First-principles data

compound	system	functional	remark	result
surface reaction CH₃CH₂I_ads → C₂H₅_ads + I_ads on Ir(111) with 4.8 × 10¹⁴ cm⁻² of preadsorbed I	surface cell area 1.03 nm²	harmonic transition-state theory on rev-vdW-DF2	this method missed its lab check on clean surfaces' barriers; any barrier to entering the layer is left out; further bonds break past the saddle	log10(reaction probability per collision from the gas) at 300 °C, site blocking by the layer ignored -1.2
Si₂H₆* → SiH₃SiH₂* + H* on Ru(101̄5) already carrying 8.9 × 10¹⁴ O adatoms/cm²	surface cell area 1.35 nm²	harmonic transition-state theory on RPBE//rev-vdW-DF2	the search may have missed a lower arrangement of the layer; the barrier may be too low, as DFT didn't follow the whole path	log10(reaction probability per collision from the gas) at 300 °C, site blocking by the layer ignored -4.2
the reaction N2H4* → NH2NH* + H* on Mo(110) precovered with 4.5 N(CH3)2 per nm²	1.12 nm² cell	harmonic transition-state theory on r2SCAN+rVV10//rev-vdW-DF2	the same calculation in rev-vdW-DF2 missed its lab check on clean surfaces' barriers; the layer rearranges into a higher form than its reference, and a lower one may exist; any barrier to entering the layer is left out	log10(reaction probability per collision from the gas) at 300 °C, site blocking by the layer ignored -0.4
elementary step RhCl(PF₃)₂* → RhCl(PF₃)* + PF₃* on Rh(211) at an Al precoverage of 5.6 nm⁻²	surface cell area 1.78 nm²	harmonic transition-state theory on rev-vdW-DF2	this method missed its lab check on clean surfaces' barriers; may be too fast, as any rise to the separated fragments isn't counted	base-10 logarithm of the reactive sticking coefficient at 300 °C 0.0